First-principles data

crystal & case & theory & remark & log10 of the forward rate coefficient in s⁻¹ at 200 °C & log10 of the forward rate coefficient in s⁻¹ at 300 °C & log10 of the forward rate coefficient in s⁻¹ at 400 °C \\
\hline
reaction SiH3CH3* → CH3* + SiH3* on Si-terminated tetragonal MoSi2(112) precovered with 6.5 CH3 per nm² & slab cell with a surface area of 1.24 nm² & harmonic transition-state theory on optB88-vdW//rev-vdW-DF2 & the same calculation in rev-vdW-DF2 missed its lab check on clean surfaces' barriers; the surface itself rearranges; the layer rearranges into a lower form than its reference; the layer has a lower arrangement that the search missed; the barrier may be far too high, as the path may not begin at the reactant's lowest pose; counts from the reactant's rearranged layer; the top may be too high, as its layer is in a higher form than the reactant's; may include a further rebuilding of the surface & -22.1 & -16.4 & -12.4 \\